{"formula": "Mn16CaO32", "sg": "Pm, #6", "xc": "r2SCAN+U", "formation energy [eV per atom]": -1.9}
{"formula": "Np2KCsO7", "sg": "P4/mmm, #123", "xc": "r2SCAN+U", "formation energy [eV per atom]": -2.8}
{"formula": "Bi2Ge2O7", "sg": "C2/m, #12", "xc": "r2SCAN meta-GGA", "formation energy [eV per atom]": -1.6}
{"formula": "RhS2H", "sg": "R3m, #160", "xc": "r2SCAN+rVV10", "formation energy [eV per atom]": -0.4}
{"formula": "SrRbSb", "sg": "Pnma, #62", "xc": "r2SCAN+rVV10", "formation energy [eV per atom]": -1.0}
{"formula": "Zn2Pd4ZrMg", "sg": "P4/mmm, #123", "xc": "r2SCAN meta-GGA", "formation energy [eV per atom]": -0.7}
{"formula": "BaPtSn2", "sg": "R-3m", "xc": "r2SCAN meta-GGA", "formation energy [eV per atom]": -0.8}
{"formula": "Ag5Pd6Mn", "sg": "Cmmm, #65", "xc": "r2SCAN meta-GGA", "formation energy [eV per atom]": -0.1}